Sr6Ni3O11 in Immm by DFT (r2SCAN) (remark: the magnetic order is undecided) -> highest magnetic moment on any atom 0.77 μ_B, saturation magnetization 0.10 T, abs(P(E$_{F}$)) 69 %, min(E$_{non}$-FM) − E$_{FM}$ 0.0 meV per magnetic atom